Simulation summary

Q: What does transition-state theory on r²SCAN+rVV10 give for bis(acetylacetonato)dioxomolybdenum adsorbed on pristine Mo(110) (1.54 nm² cell) (remark: the adsorbed molecule has a nearly broken bond)?
A: The Arrhenius activation energy of molecular desorption at 250 °C is 6.33 eV, the log10 of the attempt frequency for molecular desorption in s⁻¹ at 250 °C is 22.5, the log10 of the rate coefficient for molecular desorption in s⁻¹ at 150 °C is -52.9, the log10 of the rate coefficient for molecular desorption in s⁻¹ at 250 °C is -38.5, the log10 of the rate coefficient for molecular desorption in s⁻¹ at 350 °C is -28.7 and the log10 of the rate coefficient for molecular desorption in s⁻¹ at 450 °C is -21.7.

Task: estimate the transition-state theory on HSE06-D3(BJ)//r²SCAN+rVV10 result for tricarbonyl(1,3-cyclohexadiene)ruthenium adsorbed on a full inhibitor layer of bis(dimethylamino)dimethylsilane (bound by SiMe2(NMe2)2 + H* → SiC4H12N* + C2H7N; 2.1 per nm²), less one molecule per cell, on amorphous SiO2 with 4.1 OH per nm² (1.45 nm² cell) (remark: not checked against measurements; one patch of a glass that a learned potential made; the reference layer relaxed to a lower form; the slab has a lower form; with estimated vibrations).
Answer: Arrhenius activation energy of molecular desorption at 250 °C 0.64 eV, log10 of the rate coefficient for molecular desorption in s⁻¹ at 150 °C 10.4, log10 of the rate coefficient for molecular desorption in s⁻¹ at 250 °C 11.9 and log10 of the rate coefficient for molecular desorption in s⁻¹ at 350 °C 12.9

Q: What does transition-state theory on r²SCAN+rVV10 give for tetrakis(tert-butoxo)hafnium adsorbed on a full inhibitor layer of aniline (bound by aniline + OH* → C6H6N* + H2O; 4.2 per nm²), less one molecule per cell, on a-HfO2 (6.7 OH/nm²) (1.19 nm² cell) (remark: not checked against measurements; crowded by its periodic images; one patch of a glass that a learned potential made; with estimated vibrations)?
A: The Arrhenius activation energy of molecular desorption at 250 °C is 1.04 eV, the log10 of the attempt frequency for molecular desorption in s⁻¹ at 250 °C is 20.8, the log10 of the rate coefficient for molecular desorption in s⁻¹ at 150 °C is 8.4, the log10 of the rate coefficient for molecular desorption in s⁻¹ at 250 °C is 10.8 and the log10 of the rate coefficient for molecular desorption in s⁻¹ at 350 °C is 12.4.

Q: What does transition-state theory on optB88-vdW//r²SCAN+rVV10 give for HfCl4 adsorbed on a full inhibitor layer of acetylacetone (enol) (bound by Hacac + OH* → C5H7O2* + H2O; 2.0 per nm²), less one molecule per cell, on a-TiO2 (4.1 OH/nm²) (1.46 nm² cell) (remark: not checked against measurements; a better pose may have been missed; one patch of a glass that a learned potential made; with estimated vibrations)?
A: The Arrhenius activation energy of molecular desorption at 250 °C is 1.64 eV, the log10 of the rate coefficient for molecular desorption in s⁻¹ at 150 °C is -1.5, the log10 of the rate coefficient for molecular desorption in s⁻¹ at 250 °C is 2.2 and the log10 of the rate coefficient for molecular desorption in s⁻¹ at 350 °C is 4.7.